{"compound": "(001)-oriented anatase TiO2 after surface hydroxylation (4.7 × 10¹⁴ terminal OH groups/cm²)", "system": "adsorbed product of the step O-H* + O-Ti(NEtMe)3* → (O)2Ti(NEtMe)2* + HNEtMe (earlier: Ti(NEtMe)4 binds at O-H and loses NEtMe as HNEtMe), adsorbed at an areal density of 0.78/nm²", "method": "r2SCAN on r2SCAN+rVV10 geometries", "remark": "the real surface's full reconstruction is left out; the product may have lower forms", "shift of the vacuum level by the adsorbate (relative to the adsorbate-free surface) [eV]": -0.79}
{"compound": "HfO2(-111) (monoclinic, clean surface)", "system": "intact adsorbed SiH(NMe2)3, adsorbed at an areal density of 0.76/nm²", "method": "r2SCAN on r2SCAN+rVV10 geometries", "shift of the vacuum level by the adsorbate (relative to the adsorbate-free surface) [eV]": -0.79}